{"formula": "Co1 In2 Mg2 Pd1 Zr2", "sg": "P-4m2, No. 115", "xc": "r²SCAN", "ρ [g/cm3]": 6.998, "mean nearest-neighbour distance [angstrom]": 2.868, "lattice parameter along the a axis [angstrom]": 4.700, "lattice constant c [angstrom]": 6.725, "average distance from the Co site to its 8 nearest neighbors [angstrom]": 2.865}
{"formula": "Cu1 Rh8", "sg": "I4/mmm, No. 139", "xc": "GGA-PBEsol", "ρ [g/cm3]": 12.26, "mean nearest-neighbour distance [angstrom]": 2.650, "lattice parameter along the a axis [angstrom]": 7.984, "lattice constant c [angstrom]": 3.769, "average distance from the Rh site to its 12 nearest neighbors [angstrom]": 2.662}
{"formula": "Au2CuSn", "sg": "Fm-3m", "xc": "r²SCAN", "ρ [g/cm3]": 13.46, "mean nearest-neighbour distance [angstrom]": 2.847, "lattice parameter along the a axis [angstrom]": 6.575, "average distance from the Au site to its 8 nearest neighbors [angstrom]": 2.847}
{"formula": "Au4 Pt1 Y1", "sg": "F-43m, No. 216", "xc": "r²SCAN", "ρ [g/cm3]": 15.63, "mean nearest-neighbour distance [angstrom]": 2.871, "lattice parameter along the a axis [angstrom]": 7.694, "average distance from the Pt site to its 16 nearest neighbors [angstrom]": 3.224}
{"formula": "Cr5 Nb1", "sg": "Cmmm, No. 65", "xc": "GGA-PBEsol", "ρ [g/cm3]": 7.978, "mean nearest-neighbour distance [angstrom]": 2.433, "lattice parameter along the a axis [angstrom]": 4.123, "lattice constant b [angstrom]": 12.27, "lattice constant c [angstrom]": 2.904, "average distance from the Nb site to its 8 nearest neighbors [angstrom]": 2.555}
{"formula": "Mg1 Mo1 O4", "sg": "C2/c, No. 15", "xc": "rVV10", "ρ [g/cm3]": 4.224, "mean nearest-neighbour distance [angstrom]": 1.856, "lattice parameter along the a axis [angstrom]": 6.376, "lattice constant b [angstrom]": 12.20, "lattice constant c [angstrom]": 4.885, "lattice parameter β (conventional cell) [deg]": 130.3}
{"formula": "Pt2GeSn", "sg": "Amm2", "xc": "r²SCAN", "ρ [g/cm3]": 12.84, "mean nearest-neighbour distance [angstrom]": 2.657}
{"formula": "Na2FeSnS4", "sg": "Fmm2", "xc": "GGA-PBEsol", "ρ [g/cm3]": 2.969, "mean nearest-neighbour distance [angstrom]": 2.403, "lattice parameter along the a axis [angstrom]": 7.733, "lattice constant b [angstrom]": 7.734, "lattice constant c [angstrom]": 13.05, "average distance from the Na site to its 4 nearest neighbors [angstrom]": 2.723}
{"formula": "Ca1 O5 Pb2", "sg": "C2/c, No. 15", "xc": "HSE", "ρ [g/cm3]": 7.145, "mean nearest-neighbour distance [angstrom]": 2.089, "lattice parameter along the a axis [angstrom]": 7.154, "lattice constant b [angstrom]": 9.862, "lattice constant c [angstrom]": 7.715, "lattice parameter β (conventional cell) [deg]": 114.1}
{"formula": "As1 Cu1 Na2 O4", "sg": "P1, No. 1", "xc": "r²SCAN", "ρ [g/cm3]": 3.829, "mean nearest-neighbour distance [angstrom]": 1.887, "lattice parameter along the a axis [angstrom]": 4.922, "lattice constant b [angstrom]": 4.966, "lattice constant c [angstrom]": 5.582, "average distance from the Na site to its first coordination shell [angstrom]": 2.397}
{"formula": "Cu12 In3 Sn1", "sg": "P4/mmm, No. 123", "xc": "r²SCAN", "ρ [g/cm3]": 9.179, "mean nearest-neighbour distance [angstrom]": 2.686, "lattice parameter along the a axis [angstrom]": 3.831, "lattice constant c [angstrom]": 15.11, "average distance from the Cu site to its 12 nearest neighbors [angstrom]": 2.696}
{"formula": "Hf2ZrS4Se2", "sg": "P-3m1", "xc": "r2SCAN+D3(BJ)", "ρ [g/cm3]": 5.827, "mean nearest-neighbour distance [angstrom]": 2.586, "lattice parameter along the a axis [angstrom]": 3.673, "lattice constant c [angstrom]": 17.92, "average distance from the Zr site to its 6 nearest neighbors [angstrom]": 2.666}
{"formula": "Ca1 Pb1 S1 Se1", "sg": "P4mm, No. 99", "xc": "GGA-PBEsol", "ρ [g/cm3]": 5.796, "mean nearest-neighbour distance [angstrom]": 2.895, "lattice parameter along the a axis [angstrom]": 4.173, "lattice constant c [angstrom]": 11.79, "average distance from the Pb site to its 6 nearest neighbors [angstrom]": 2.950}
{"formula": "CuNi", "sg": "Pmma", "xc": "GGA-PBEsol", "ρ [g/cm3]": 9.398, "mean nearest-neighbour distance [angstrom]": 2.460, "lattice parameter along the a axis [angstrom]": 4.070, "lattice constant b [angstrom]": 2.468, "lattice constant c [angstrom]": 4.301, "average distance from the Ni site to its 12 nearest neighbors [angstrom]": 2.480}
{"formula": "Mg1 Pt3", "sg": "I4/mmm, No. 139", "xc": "r²SCAN", "ρ [g/cm3]": 16.46, "mean nearest-neighbour distance [angstrom]": 2.790, "lattice parameter along the a axis [angstrom]": 3.945, "lattice constant c [angstrom]": 7.903, "average distance from the Pt site to its 12 nearest neighbors [angstrom]": 2.791}
{"formula": "ordered Mg0.25Zn0.5Hg0.25Se", "sg": "I-4, No. 82", "xc": "HSE", "ρ [g/cm3]": 5.498, "mean nearest-neighbour distance [angstrom]": 2.509, "lattice parameter along the a axis [angstrom]": 5.898, "lattice constant c [angstrom]": 11.66, "average distance from the Se site to its 4 nearest neighbors [angstrom]": 2.547}